DFT results

Task: estimate the r2SCAN molecular dynamics result for the recoil ejection of TiF from the surface of initially clean TiN(100) with 2.8 F atoms added per nm² (8.526 eV center-of-mass recoil of TiF along the outward normal, with its Ti atom 1.82 Å below the highest atom and 5 Ti-N bonds to the substrate, cell area 0.71 nm², T = 0 K, one trajectory).
Answer: normal kinetic energy of TiF at 10.35 fs 7.77 eV, normal kinetic energy of TiF at 22.29 fs 5.83 eV, normal kinetic energy of TiF at 35.94 fs 3.57 eV, normal kinetic energy of TiF at 55.16 fs 1.88 eV, normal kinetic energy of TiF at 77.61 fs 1.13 eV and normal kinetic energy of TiF at 111.3 fs 0.60 eV